DFT results

r²SCAN+rVV10 gives SiH3(NEt2) adsorbed on Si(100)-(2×1), with one H on each dimer atom (0.85 intact molecules per nm²) an adsorption-induced deformation energy of the surface of 0.00 eV, an E_def(adsorbate) of 0.05 eV, an interaction energy between the distorted adsorbate and distorted surface of -0.49 eV and a ΔEc,nl on adsorption (nonlocal dispersion term) of -0.35 eV. r²SCAN+rVV10 gives HfCl4 on amorphous SiO2 (4.1 F per nm²) (0.69 intact molecules per nm²) (remark: one small patch, and a learned potential made the glass; the surface is metastable, as it has a lower form) an adsorption-induced deformation energy of the surface of 0.03 eV, an E_def(adsorbate) of 0.09 eV, an interaction energy between the distorted adsorbate and distorted surface of -0.74 eV, a ΔEc,nl on adsorption (nonlocal dispersion term) of -0.44 eV, a zero-point energy change upon adsorption (ΔZPE) of 0.02 eV and a highest adsorbate harmonic frequency of 396 cm^-1.